BAs in F-43m, C on As's site at the B core of the 90° Shockley partial, Burgers vector 1/6⟨112⟩, line along ⟨110⟩, glide plane (111), core structure: glide set, with the double-period reconstruction, one defect per 13.5 Å of line; HSE06 on r²SCAN geometries (remark: the same calculation in r2SCAN missed its lab check in Si; includes the potential of a charged line, which depends on the cell); segregation energy to the dislocation for charge state -1, sign chosen so that positive means attraction: 0.40 eV
GaN (gallium mononitride) in P6₃mc, no. 186, Na_Ga at a perfect a-type screw dislocation in the basal plane, Burgers vector 1/3⟨11-20⟩, line along ⟨11-20⟩, core structure: shuffle set, in the middle of a six-membered ring, one defect per 12.7 Å of line; dielectric-dependent r²SCAN hybrid on r²SCAN geometries (remark: the same calculation in r2SCAN missed its lab check in Si); segregation energy to the dislocation for charge state -2, sign chosen so that positive means attraction: 1.62 eV